Calculated properties

formula  system  method  remark  initial-state O 1s core-level shift (CLS) from the mean O binding energy in the defect-free film [eV]  change in the atom's initial-state O 1s binding energy on introducing the defect [eV]
amorphous form of InGaZnO4  O atom (bonded to 3 In and 1 Zn; 3.14 Å from the defect) at an O vacancy holding one H (charge +1; as H on metal; the missing O was bonded to 2 In and 1 Zn; nearest metals In at 2.0 Å, In at 2.2 Å, Zn at 2.6 Å, Ga at 3.4 Å and Ga at 3.6 Å)  DFT (r2SCAN)  not checked against measurements; a learned potential made the glass; includes a lasting rearrangement of the glass; without the cell's charged background, about 0.2 eV higher per unit of positive charge; with the core hole its sign may differ  0.53  0.13